formula & case & functional & quadrupole coupling eQVzz/h of ⁶⁹Ga [MHz] & net spin on the atom (in its Voronoi cell) [electrons] \\
\hline
GaN (gallium nitride) & complex of Fe on the Ga site and Sn on the Ga site, charge +1, spin 5/2, about Cs symmetry, nucleus: Ga with 4 N at 1.94 to 1.95 Å, 3.19 Å from the atom with the most spin, mean of 2 alike & DD-PBE0 on HSE06 geometries & -2.69 & 0.010 \\
beta-gallium oxide & complex of C on the O site and Mg on the Ga site, charge +2, spin 1/2, on the O site with 3 Ga at a mean 1.91 Å and the Ga site with 6 O at a mean 2.00 Å, about C1 symmetry, nucleus: Ga with 4 O at 1.79 to 1.95 Å, 2.59 Å from the atom with the most spin & DD-PBE0 on HSE06 geometries & 39.8 & 0.017 \\